DFT results

Compound, System, Method, Remark, Bond dissociation energy at 0 K [eV]
the gas-phase dissociation RhI2 → RhI + I, -, r2SCAN-D4//ωB97X-D3(BJ), not checked against measurements; a ground state's spin is unsure, 2.38
gas-phase dissociation SiCl(OMe) → SiCl + OCH3, -, CCSD(T)//ωB97X-D3(BJ), not checked against measurements, 4.84
bond scission in a free BF₂(NH₃) molecule to form BF₂ and NH₃, -, B2GP-PLYP-D3(BJ)//ωB97X-D3(BJ), not checked against measurements, 0.73
the gas-phase dissociation TeCl(NH2) → Te(NH2) + Cl, -, B2GP-PLYP-D3(BJ)//ωB97X-D3(BJ), not checked against measurements, 2.70
reaction HNO₃(g) → HONO(g) + O(g), parent molecule: nitric acid, ωB97M-V//ωB97X-D3(BJ), not checked against measurements, 3.14
vapor-phase dissociation of [LiF]2 to two LiF molecules, -, B2GP-PLYP-D3(BJ)//ωB97X-D3(BJ), not checked against measurements, 2.62
gas-phase dissociation GeH2(py) → GeH2 + pyridine, py: pyridine, ωB97M-V//ωB97X-D3(BJ), not checked against measurements, 1.02
reaction CHI₃(g) → CI₃(g) + H(g), -, r2SCAN-D4//ωB97X-D3(BJ), not checked against measurements, 3.63
reaction FeOF(g) → FeF(g) + O(g), -, CCSD(T)//ωB97X-D3(BJ), not checked against measurements; some of this molecule's thresholds have a large triples correction; a ground state's spin is unsure, 4.61
gas-phase dissociation ZrCp(NMe2)3 → ZrCp(NMe2)2 + NMe2, -, PBE0-D3(BJ)//ωB97X-D3(BJ), not checked against measurements, 3.41
the gas-phase dissociation SiMe3(OiPr) → SiMe2(OiPr) + CH3, -, r2SCAN-D4//ωB97X-D3(BJ), not checked against measurements, 3.65
reaction HfOCl(g) → HfCl(g) + O(g), -, CCSD(T)//ωB97X-D3(BJ), not checked against measurements, 7.45
gas-phase dissociation SiHEt2 → SiHEt + C2H5, -, CCSD(T)//ωB97X-D3(BJ), not checked against measurements, 2.57
the gas-phase dissociation AlH2(OH) → AlH(OH) + H, -, CCSD(T)//ωB97X-D3(BJ), not checked against measurements, 3.60
reaction SnCl₃(OAc)(g) → SnCl₂(OAc)(g) + Cl(g), -, r2SCAN-D4//ωB97X-D3(BJ), not checked against measurements, 3.44
reaction IrH₂Cl(g) → IrHCl(g) + H(g), -, PBE0-D3(BJ)//ωB97X-D3(BJ), not checked against measurements, 3.03
dissociation of gaseous RhO into Rh and O atoms, -, PBE0-D3(BJ)//ωB97X-D3(BJ), not checked against measurements; a ground state's spin is unsure; an atom's spin-orbit lowering may be too small, 3.97
gas-phase fragmentation of Si(OSiH₃) into atomic silicon and SiH₃O, -, PBE0-D3(BJ)//ωB97X-D3(BJ), not checked against measurements, 5.06
the gas-phase dissociation Si(CH2tBu)(OMe)3 → Si(OMe)3 + CH2tBu, -, r2SCAN-D4//ωB97X-D3(BJ), not checked against measurements, 3.66
gas-phase dissociation SnMe(NMe2)2 → SnMe(NMe2) + NMe2, -, ωB97M-V//ωB97X-D3(BJ), not checked against measurements, 1.01
gas-phase dissociation AsHMe2 → AsHMe + CH3, -, B2GP-PLYP-D3(BJ)//ωB97X-D3(BJ), not checked against measurements, 2.63
bond scission in a free Rh(CO)₃(NO) molecule to form Rh(CO)₃ and NO, -, PBE0-D3(BJ)//ωB97X-D3(BJ), not checked against measurements, 1.45
gas-phase dissociation ZrCpH2 → ZrCpH + H, -, ωB97M-V//ωB97X-D3(BJ), not checked against measurements, 3.03
bond scission in a free Co(CO)₂(NO)(OH₂) molecule to form Co(CO)₂(OH₂) and NO, -, PBE0-D3(BJ)//ωB97X-D3(BJ), not checked against measurements, 1.91